r2SCAN+rVV10 gives GaLi5As2S in #119 a density ρ of 3.15 g/cm³, an E_hull (compound itself excluded from the hull) of 19 meV atom⁻¹ and a cohesive energy per atom of 3.22 eV atom⁻¹.
r²SCAN predicts that LaSc(BO3)2 in P21 has a density ρ of 4.53 g/cm³ and a cohesive energy per atom of 7.01 eV atom⁻¹.
r²SCAN gives Ca6SbB2O6As in #164 a density ρ of 3.28 g/cm³ and a cohesive energy per atom of 5.57 eV atom⁻¹.
r²SCAN gives Sc4HfSiO20As4 in #74 a density ρ of 4.90 g/cm³, an E_hull (compound itself excluded from the hull) of 9 meV atom⁻¹ and a cohesive energy per atom of 5.84 eV atom⁻¹.
r2SCAN+U gives InMnSm2O6 in #14 a density ρ of 7.40 g/cm³ and an E_hull (compound itself excluded from the hull) of 34 meV atom⁻¹.
r²SCAN predicts that OsRuEr4 in #15 has a density ρ of 11.17 g/cm³, an E_hull (compound itself excluded from the hull) of -3 meV atom⁻¹ and a density of states at the Fermi level of 0.54 per eV per atom.
r²SCAN gives OsIr2 in Immm a density ρ of 22.51 g/cm³, an E_hull (compound itself excluded from the hull) of 14 meV atom⁻¹, a cohesive energy per atom of 7.45 eV atom⁻¹ and a density of states at the Fermi level of 0.69 per eV per atom.
r²SCAN gives In3Hg3Ag10 in #164 a density ρ of 11.01 g/cm³, an E_hull (compound itself excluded from the hull) of 35 meV atom⁻¹, a cohesive energy per atom of 2.34 eV atom⁻¹ and a density of states at the Fermi level of 0.31 per eV per atom.